Computed values

Crystal	Case	Theory	Remark	Result
Si(100)-(2×1), with one H on each dimer atom	surface Si atom (bonded to 3 Si, and to O of the adsorbate; level with the adsorbate-free surface's top heavy atom) beside reacted MeCHO (turned into C2H5O (with H from the slab, on Si)), coverage 0.85 per nm²	PBEsol ΔSCF on r²SCAN+rVV10 geometries	other products may be lower	core-level Si 2p3/2 binding energy (from the vacuum level of the adsorbate-free surface, calibrated to one measured line) 104.71 eV; core-level Si 2p3/2 binding-energy shift (relative to the substrate's own line) 0.72 eV
bare (010) surface of NiSi (space group Pnma, b < a and b < c)	surface Si atom (bonded to 4 Ni, and to Si of the adsorbate; 0.1 Å above the adsorbate-free surface's top heavy atom) beside reacted SiH(NMe2)3 (split into C6H18N3Si (on Si) and H (on Ni)), surface concentration Γ = 0.89 nm⁻²	PBEsol ΔSCF on r²SCAN+rVV10 geometries	its lab check passed, but had no case like this; the thin slab distorts; the surface is metastable, as it has a lower form; other products may be lower	core-level Si 2p3/2 binding energy (from the Fermi level, calibrated to one measured line) 99.42 eV; core-level Si 2p3/2 binding-energy shift (relative to the substrate's own line) -0.34 eV
dehydrated a-SiO2 (strained, exposed Si sites, 1.4 free OH nm⁻²)	surface Si atom (bonded to 3 O, and to Br of the adsorbate; 1.1 Å below the adsorbate-free surface's top heavy atom) beside reacted HfBr4 (split into Br3Hf (on O and Si) and Br (on Si)), surface concentration Γ = 0.69 nm⁻²	HSE06 ΔSCF on r²SCAN+rVV10 geometries	its lab check passed, but had no case like this; one small patch, and a learned potential made the glass; the surface is metastable, as it has a lower form; other products may be lower	core-level Si 2p3/2 binding energy (from the vacuum level of the adsorbate-free surface, calibrated to one measured line) 108.51 eV; core-level Si 2p3/2 binding-energy shift (relative to the substrate's own line) -0.34 eV
pristine CoSi2(111) terminated by a complete Si–Co–Si triple layer	surface Si atom (bonded to 3 Co and 3 Si, and to Cl of the adsorbate; 0.1 Å below the adsorbate-free surface's top heavy atom; one of 3 alike) beside intact adsorbed BCl3, surface concentration Γ = 0.91 nm⁻²	RPBE ΔSCF on r²SCAN+rVV10 geometries	its lab check passed, but had no case like this; at best metastable, as a reacted form is lower	core-level Si 2p3/2 binding energy (from the Fermi level, calibrated to one measured line) 99.58 eV; core-level Si 2p3/2 binding-energy shift (relative to the substrate's own line) 0.08 eV
β-Si3N4(0001) termination carrying 6.0 NH2 + 6.0 NH per nm²	Si atom (in Cl2H2NSi; bonded to N and 2 Cl, and to N of the surface) of the adsorbed product of the step N-SiCl3* + NH3 → N-SiCl2(NH2)* + HCl (earlier: SiCl4 binds at N-H and loses Cl as HCl), surface concentration Γ = 0.67 nm⁻²	PBEsol ΔSCF on r²SCAN+rVV10 geometries	its lab check passed, but had no case like this; the product may have lower forms	core-level Si 2p3/2 binding energy (from the vacuum level of the adsorbate-free surface, calibrated to one measured line) 106.25 eV; core-level Si 2p3/2 binding-energy shift (relative to the substrate's own line) 1.70 eV
Si0.5Ge0.5(100)-(2×1):H with one H per dimer atom	surface Si atom (bonded to H, Si and Ge, and to O of the adsorbate; level with the adsorbate-free surface's top heavy atom) beside reacted SOCl2 (split into ClOS (on Si) and Cl (on Ge)), surface concentration Γ = 0.82 nm⁻²	HSE06 ΔSCF on r²SCAN+rVV10 geometries	its lab check passed, but had no case like this; one random arrangement of the alloy; other products may be lower	core-level Si 2p3/2 binding energy (from the vacuum level of the adsorbate-free surface, calibrated to one measured line) 104.99 eV; core-level Si 2p3/2 binding-energy shift (relative to the substrate's own line) 0.99 eV
amorphous HfO2 bearing 6.7 OH groups per square nanometer	Si atom (bonded to N and 3 C) of intact adsorbed SiMe3(NMe2), surface concentration Γ = 0.84 nm⁻²	HSE06 ΔSCF on r²SCAN+rVV10 geometries	its lab check passed, but had no case like this; one small patch, and a learned potential made the glass	core-level Si 2p3/2 binding energy (from the vacuum level of the adsorbate-free surface, calibrated to one measured line) 105.42 eV
TaN(100) (cubic, clean, distorted)	Si atom (in C3H10NSi; bonded to N and 3 C) of reacted SiMe3(NHSiMe3) (split into C3H10NSi (on Ta) and C3H9Si (on Ta)), surface concentration Γ = 0.65 nm⁻²	PBEsol ΔSCF on r²SCAN+rVV10 geometries	its lab check passed, but had no case like this; the thin slab distorts; the surface is metastable, as it has a lower form; the slab is probably too thin, so it may be 0.4 eV off; other products may be lower	core-level Si 2p3/2 binding energy (from the Fermi level, calibrated to one measured line) 100.99 eV
pristine (001) facet of C54-type TiSi2	surface Si atom (bonded to 2 Si and 4 Ti, and to O of the adsorbate; level with the adsorbate-free surface's top heavy atom) beside intact adsorbed O2, surface concentration Γ = 0.64 nm⁻²	PBEsol ΔSCF on r²SCAN+rVV10 geometries	its lab check passed, but had no case like this; the thin slab distorts; the surface is metastable, as it has a lower form; at best metastable, as a reacted form is lower	core-level Si 2p3/2 binding energy (from the Fermi level, calibrated to one measured line) 99.91 eV; core-level Si 2p3/2 binding-energy shift (relative to the substrate's own line) 0.75 eV